Within ωB97M-V//r²SCAN+rVV10, tetrakis(dimethylamido)hafnium adsorbed on a full inhibitor layer of butylamine (bound by BuNH2 + OH* → C4H10N* + H2O; 4.2 per nm²), less one molecule per cell, on a-HfO2 with a surface OH coverage of 6.7 per nm² (surface cell area 1.19 nm²) (remark: not checked against measurements; one patch of a glass that a learned potential made; the adsorbed precursor has a lower state, perhaps behind a barrier) is found to have an E_ads of the molecule (negative = bound) of -0.96 eV. (dimethylamino)trimethylsilane adsorbed on a-Al2O3 with a surface OH coverage of 7.2 per nm² (surface cell area 1.11 nm²) was studied in optB88-vdW//r²SCAN+rVV10 (remark: not checked against measurements; one patch of a glass that a learned potential made; the slab has a lower form), where its E_ads of the molecule (negative = bound) equals -1.27 eV. Within r²SCAN+rVV10, (1-ethyl-1,4-cyclohexadiene)(ethylbenzene)ruthenium adsorbed on a full inhibitor layer of bis(dimethylamino)dimethylsilane (bound by SiMe2(NMe2)2 + H* → SiC4H12N* + C2H7N; 2.1 per nm²) on a-SiO2 with a surface OH coverage of 4.1 per nm² (surface cell area 1.45 nm²) (remark: not checked against measurements; one patch of a glass that a learned potential made; the slab has a lower form) is found to have an E_ads of the molecule (negative = bound) of -0.86 eV. Butanal adsorbed on AlN(0001), with NH2 on three in four of the top Al atoms and NH3 on the rest (1.00 nm² cell) was studied in optB88-vdW//r²SCAN+rVV10 (remark: not checked against measurements; a lower, reacted state exists; the polar slab has an unscreened field), where its E_ads of the molecule (negative = bound) equals -0.58 eV. (cyclopentadienyl)trimethoxohafnium adsorbed on a full inhibitor layer of acetylacetone (enol) (bound by Hacac → C5H7O2* + ½ H2; 2.5 per nm²) on clean Ru(0001) (surface cell area 1.57 nm²) was studied in rev-vdW-DF2//r²SCAN+rVV10 (remark: not checked against measurements), where its E_ads of the molecule (negative = bound) equals -0.75 eV. Tetrakis(dimethylamido)hafnium adsorbed on a full inhibitor layer of 3-hexyne (bound by hexyne → C6H9* + ½ H2; 2.8 per nm²) on bare TiN(100) (1.78 nm² cell) was studied in r²SCAN+rVV10 (remark: not checked against measurements; its electronic state is in doubt), where its E_ads of the molecule (negative = bound) equals -0.73 eV. Within r²SCAN+rVV10, HfI4 adsorbed on clean (001) surface of C54-TiSi2 (surface cell area 1.57 nm²) (remark: not checked against measurements; the slab has a lower form) is found to have an E_ads of the molecule (negative = bound) of -4.85 eV. Tricarbonyl(trimethylenemethane)ruthenium adsorbed on a full inhibitor layer of ethanol (bound by EtOH → C2H5O* + ½ H2; 4.2 per nm²), less one molecule per cell, on clean Pt(111) (surface cell area 1.67 nm²) was studied in r²SCAN+rVV10 (remark: not checked against measurements), where its E_ads of the molecule (negative = bound) equals -0.78 eV. Within rev-vdW-DF2//r²SCAN+rVV10, (benzene)(1,3-cyclohexadiene)ruthenium adsorbed on clean W(110) (surface cell area 1.13 nm²) (remark: this method missed its lab check on desorption; crowded by its periodic images; the adsorbed molecule has a nearly broken bond) is found to have an E_ads of the molecule (negative = bound) of -4.58 eV. Within rev-vdW-DF2//r²SCAN+rVV10, (1,3-cyclohexadiene)(p-cymene)ruthenium adsorbed on a full inhibitor layer of acetylacetone (enol) (bound by Hacac + NH2* → C5H7O2* + NH3; 3.4 per nm²), less one molecule per cell, on a-Si3N4 with an areal density of 4.3 per nm² for NH2 and 4.3 per nm² for NH (surface cell area 1.16 nm²) (remark: not checked against measurements; crowded by its periodic images; one patch of a glass that a learned potential made; the slab has a lower form) is found to have an E_ads of the molecule (negative = bound) of -0.74 eV. Within rev-vdW-DF2//r²SCAN+rVV10, Mo(CO)6 adsorbed on a full inhibitor layer of hexanethiol (bound by HexSH → C6H13* + S* + ½ H2; 2.6 per nm²), less one molecule per cell, on clean Mo(110) (surface cell area 1.54 nm²) (remark: not checked against measurements; the adsorbed molecule has taken so much charge that it has all but reacted) is found to have an E_ads of the molecule (negative = bound) of -4.43 eV. Tricarbonyl(2,3-dimethylbutadiene)ruthenium adsorbed on a full inhibitor layer of pyridine (bound by pyridine → C5H4N* + ½ H2; 4.7 per nm²), less one molecule per cell, on clean Cu(111) (surface cell area 1.48 nm²) was studied in optB88-vdW//r²SCAN+rVV10 (remark: not checked against measurements), where its E_ads of the molecule (negative = bound) equals -1.08 eV.